Computed values

At the r2SCAN level, wurtzite-structure ZnO with 41.7% of its cation sites occupied by Be (fully relaxed Zn$_{28}$Be$_{20}$O$_{48}$ supercell, one special quasi-random structure) (remark: not checked against measurements) shows an electromechanical coupling kt² of 2.4 %.